Computed values

compound; functional; remark; result
vacancy of B beside O on N's site in free-standing monolayer h-BN; rev-vdW-DF2; "a lower bound, as the guest's own compounds aren't counted; not checked against measurements"; "E^f(q = 0) at the B-rich limit, O chemical potential set by gaseous O2 2.77 eV; E^f(q = 0) at the N-rich limit, O chemical potential set by gaseous O2 2.77 eV"
2% biaxially compressed free-standing ML 2H-MoS2 containing one Ta_Mo defect; r2SCAN+rVV10; "a lower bound, as the guest's own compounds aren't counted; not checked against measurements"; "energy of formation when neutral, molybdenum-rich, taking tantalum from its bcc crystal -0.12 eV; energy of formation when neutral, sulfur-rich, taking tantalum from its bcc crystal -2.86 eV"
C_Se–V_Se complex with the vacancy across the layer in free-standing monolayer 2H-MoSe2; hybrid DFT (HSE06); not checked against measurements; formation energy when neutral (from graphite and solid Se) 4.95 eV
W on Hf's site beside a vacancy of S in free-standing monolayer 1T-HfS2; rev-vdW-DF2; "depends on the cell's size; not checked against measurements"; formation energy when neutral (from bcc W, hcp Hf and α-S) 6.90 eV
Sn substitution at W paired with a neighbouring H adatom, free-standing 2D 2H-WS2; r2SCAN+rVV10; "the same atoms are lower as another defect; a lower bound, as the guest's own compounds aren't counted; not checked against measurements"; "formation energy of the neutral defect in the W-rich limit, μ_Sn from α-Sn, μ_H from H2 gas 5.52 eV; formation energy of the neutral defect in the S-rich limit, μ_Sn from α-Sn, μ_H from H2 gas 2.97 eV"
silicon substituting for germanium in a free-standing black-phosphorus-like puckered GeSe monolayer; r2SCAN+rVV10; "a lower bound, as the guest's own compounds aren't counted; not checked against measurements"; "E^f(q = 0) at the Ge-rich limit, Si chemical potential set by bulk Si in the diamond structure 0.49 eV; E^f(q = 0) at the Se-rich limit, Si chemical potential set by bulk Si in the diamond structure 0.32 eV"
Zr_Pt defect in a free-standing 1T-PtSe2 monolayer; r2SCAN+rVV10; "a lower bound, as the guest's own compounds aren't counted; not checked against measurements"; "formation energy E_f of the neutral defect in the Pt-rich limit, relative to hcp Zr -2.85 eV; formation energy E_f of the neutral defect in the Se-rich limit, relative to hcp Zr -3.91 eV"
Cr on Mo's site beside an adatom of H in free-standing monolayer 2H-MoTe2; hybrid DFT (HSE06); "the same atoms are lower as another defect; a hybrid suits the metal reservoir poorly; a lower bound, as the guest's own compounds aren't counted; not checked against measurements"; "neutral-state formation energy ΔHf (Mo-rich limit, Cr in equilibrium with bcc Cr and H with H2 gas) 1.77 eV; neutral-state formation energy ΔHf (Te-rich limit, Cr in equilibrium with bcc Cr and H with H2 gas) 0.77 eV"
adsorbed Au atom on free-standing monolayer 2H-WSe2 under 2% biaxial compressive strain; rev-vdW-DF2; "its spin or shape changed in this method; not checked against measurements"; neutral defect formation energy referenced to fcc Au 2.51 eV